[r²SCAN+U] Cs3F7W (P4/mbm): magnitude of the spin contribution to the tungsten magnetic moment in the presence of SOC = 0.89 Bohr magnetons, total spin magnetization with SOC = 1.94 μB per formula unit